Task: estimate the RPBE on rescaled PBEsol geometries result for adsorbed atomic O on the (110) surface of NiAl [Pm-3m] (unreconstructed, with the step along [1-11], on the vicinal (5 4 -1) surface with terraces 10.5 Å wide, one O per 9.9 Å of step, with O at the step, bonded to 1 Al of the step's edge, 1 Al of the terrace and 1 Ni of the step's edge) (remark: not checked against measurements).
Answer: ΔE vs. lowest-energy terrace site -0.27 eV

Q: What does PBEsol give for adsorbed atomic B on the (111) surface of Cu [Fm-3m] (unreconstructed, with the B step (close-packed, with a triangular microfacet), on the vicinal (332) surface with terraces 11.7 Å wide, one B per 7.6 Å of step, with B in the terrace's middle, in an hcp hollow, bonded to 3 Cu of the terrace) (remark: not checked against measurements)?
A: The ΔE vs. lowest-energy terrace site is 0.03 eV.